Simulation summary

When the reaction MoF6 → MoF5* + F* at a full inhibitor layer of ethanol (bound by EtOH + OH* → C2H5O* + H2O; 3.4 per nm²) on amorphous SiO2 surface bearing 4.1 OH groups per nm² (A = 1.45 nm², P = 10 Pa) is calculated with transition-state theory on HSE06-D3(BJ)//r²SCAN+rVV10 (remark: not checked against measurements; one patch of a glass that a learned potential made; the product can fall back, so it assumes a further step that takes 1 s; the slab has a lower form; with estimated vibrations), the log₁₀ of the net reaction rate per surface site (s⁻¹) at 250 °C, side reactions ignored is -13.5, the log₁₀ of the net reaction rate per surface site (s⁻¹) at 400 °C, side reactions ignored is -13.5 and the log₁₀ of the net reaction rate per surface site (s⁻¹) at 550 °C, side reactions ignored is -13.5.